Simulation summary

crystal & space group & case & theory & elastic strain energy [meV/atom] & uniaxial tensile stress (negative in compression) [GPa] \\
\hline
Hf$_2$ZrTiO$_8$ & P2 & uniaxial ε_[001] = +1.6%, ε$_⊥$ = 0 & PBEsol & 2.191 & 3.247 \\